DFT results

We ran DFT (r2SCAN) on triclinic HfO8Zr3 in P1 and found that its largest longitudinal e is 1.49 C/m², its largest longitudinal d is 3.3 pC/N, its largest shear d is 8.1 pC/N, its size of hydrostatic d is 8.1 pC/N, its largest longitudinal g is 15.6 mV m/N and its largest thickness coupling k2 is 2.8 %.

We ran DFT (r2SCAN) on BaCa2In6O12 in P-6 and found that its largest longitudinal e is 0.26 C/m², its largest longitudinal d is 2.0 pC/N, its largest shear d is 4.0 pC/N, its size of hydrostatic d is 0.0 pC/N, its largest longitudinal g is 13.9 mV m/N and its largest thickness coupling k2 is 0.2 %.

We ran r2SCAN+rVV10 and r2SCAN on defect chalcopyrite Ga2HgSe4 in I-4 and found that its largest longitudinal e is 0.31 C/m², its largest longitudinal d is 5.3 pC/N, its largest shear d is 9.4 pC/N, its size of hydrostatic d is 0.0 pC/N, its largest longitudinal g is 47.8 mV m/N and its largest thickness coupling k2 is 1.1 %.

When cubic BiCs3Se3 in P213 is calculated with r2SCAN+rVV10 and r2SCAN, the largest longitudinal e is 0.01 C/m², the largest longitudinal d is 1.0 pC/N, the largest shear d is 1.7 pC/N, the size of hydrostatic d is 0.0 pC/N, the largest longitudinal g is 14.6 mV m/N and the largest thickness coupling k2 is 0.0 %.

We ran DFT (r2SCAN) on hexagonal BaGe3O9Ti in P-6c2 and found that its largest longitudinal e is 0.11 C/m², its largest longitudinal d is 1.1 pC/N, its largest shear d is 2.1 pC/N, its size of hydrostatic d is 0.0 pC/N, its largest longitudinal g is 10.7 mV m/N and its largest thickness coupling k2 is 0.1 %.

When trigonal BaFeO6Te in P312 is calculated with r2SCAN+U and HSE06, the largest longitudinal e is 0.52 C/m², the largest longitudinal d is 8.4 pC/N, the largest shear d is 19.3 pC/N, the size of hydrostatic d is 0.0 pC/N, the largest longitudinal g is 57.3 mV m/N and the largest thickness coupling k2 is 1.1 %.

When monoclinic BaCu2F8 in C2 is calculated with DFT (r2SCAN), the largest longitudinal e is 0.39 C/m², the largest longitudinal d is 12.6 pC/N, the largest shear d is 17.0 pC/N, the size of hydrostatic d is 8.9 pC/N, the largest longitudinal g is 178 mV m/N and the largest thickness coupling k2 is 5.2 %.

We ran r2SCAN+rVV10 and HSE06 on tetragonal AgInMn2Se4 in I-42m and found that its largest longitudinal e is 0.20 C/m², its largest longitudinal d is 5.4 pC/N, its largest shear d is 10.0 pC/N, its size of hydrostatic d is 0.0 pC/N, its largest longitudinal g is 68.1 mV m/N and its largest thickness coupling k2 is 0.6 %.